Simulation summary

We ran RPBE on r²SCAN geometries on vacancy-assisted Mn migration in V2AlC (space group No. 194) (on Al's site, paired with a vacancy of Al) and found that its local magnetic moment on Mn in the most stable configuration is 3.17 Bohr magnetons.
We ran DFT (r2SCAN) on Mn on Ru's site in Ru (space group P63/mmc) (96-site supercell) (remark: the functionals find different magnetic states) and found that its μ(Mn) is 3.21 Bohr magnetons.
When a Mn dopant on a N site (Mn_N) in Ti2CN (space group No. 141) (an ordered alloy) is calculated with optB86b-vdW on r²SCAN geometries, the μ(Mn) is 0 Bohr magnetons.
We ran RPBE on r²SCAN geometries on vacancy-assisted Mn migration in Ti2AlN (space group No. 194) (on Al's site, paired with a vacancy of Al) and found that its local magnetic moment on Mn in the most stable configuration is 3.30 Bohr magnetons.